Calculated properties

* TiI2* → TiI* + I* on the Si-terminated C54-TiSi2(111) surface: harmonic transition-state theory on RPBE//rev-vdW-DF2 decadic logarithm of the forward rate coefficient in s⁻¹ at 200 °C 10.3, decadic logarithm of the forward rate coefficient in s⁻¹ at 300 °C 10.7, decadic logarithm of the forward rate coefficient in s⁻¹ at 400 °C 10.9, log₁₀(k_−1/s⁻¹), reverse step, per site with θ = 1 for each reacting adsorbate, T = 300 °C 10.8
* the reaction CH2CHCC* → CHCHCC* + H* on Al-terminated Al3Ta(110): harmonic transition-state theory on r²SCAN+rVV10//rev-vdW-DF2 (remark: the same calculation in rev-vdW-DF2 missed its lab check on barriers) decadic logarithm of the forward rate coefficient in s⁻¹ at 200 °C 1.8, decadic logarithm of the forward rate coefficient in s⁻¹ at 300 °C 3.9, decadic logarithm of the forward rate coefficient in s⁻¹ at 400 °C 5.3, log₁₀(k_−1/s⁻¹), reverse step, per site with θ = 1 for each reacting adsorbate, T = 300 °C 7.2
* the reaction Ta(HF)NF2* → TaNF2* + HF* on N-terminated ε-TaN(10-11): harmonic transition-state theory on optB88-vdW//rev-vdW-DF2 (remark: the same calculation in rev-vdW-DF2 missed its lab check on barriers; freeing the products takes more than this barrier; a reactant or product has no intact minimum; further bonds break past the saddle) decadic logarithm of the forward rate coefficient in s⁻¹ at 200 °C 11.9, decadic logarithm of the forward rate coefficient in s⁻¹ at 300 °C 12.1, decadic logarithm of the forward rate coefficient in s⁻¹ at 400 °C 12.3
* the reaction cyclo[C(C(CH2)(CH3))CHCHC(CH3)CHCH]* → cyclo[C(C(CH)(CH3))CHCHC(CH3)CHCH]* + H* on Ru(0001): harmonic transition-state theory on RPBE//rev-vdW-DF2 decadic logarithm of the forward rate coefficient in s⁻¹ at 200 °C 9.4, decadic logarithm of the forward rate coefficient in s⁻¹ at 300 °C 10.1, decadic logarithm of the forward rate coefficient in s⁻¹ at 400 °C 10.5, log₁₀(k_−1/s⁻¹), reverse step, per site with θ = 1 for each reacting adsorbate, T = 300 °C 7.3, log10 of the reaction probability per incident gas molecule at 300 °C -0.3